Simulation summary

Task: estimate the DFT-r2SCAN result for Hf solute at the Σ13 (320)/[001] symmetrical tilt grain boundary of fcc Cu (one solute atom per 0.69 nm²) (remark: this method missed its lab check).
Answer: energy change on moving the solute from a substitutional site in bulk Cu to the most stable segregation site -1.15 eV